{"compound": "Si: silicon with 1 H added and 2 Si removed, in charge state −1, structure d4596a", "method": "r2SCAN", "energy relative to the initial configuration [eV]": -0.73}